DFT results

ZrSi2 in Cmcm, orthorhombic, vacancy-mediated migration of indium, on Si's site, paired with a vacancy of Si, axes c < a < b by r²SCAN -> Bader charge of In (in the lowest state) -0.11 e, magnetic moment of In (in the lowest state) 0 μB, relaxation volume (in the lowest state) 3.3 Å³, shortest In-Si distance (in the lowest state) 2.69 Å, shortest In-Zr distance (in the lowest state) 2.91 Å
bare bixbyite In2O3(111), surface In atom (bonded to 4 O, and to F of the adsorbate; 0.8 Å below the adsorbate-free surface's top heavy atom; one of 2 alike) beside reacted NF3 (split into NO (with O from the slab, on O) and 3 × F (on In)), coverage 0.56 per nm² by r²SCAN on r²SCAN+rVV10 geometries (remark: other products may be lower) -> Bader charge of In (ground state) 1.94 e, Bader charge of In (with the core hole, counting its charge) 2.37 e, range of the initial-state In 3d5/2 shifts over the like atoms (highest less lowest) 0.35 eV